Simulation summary

## Al6TeO12 (space group R-3, No. 148)
hybrid DFT (HSE06) results
computed electronic band gap: 5.1 eV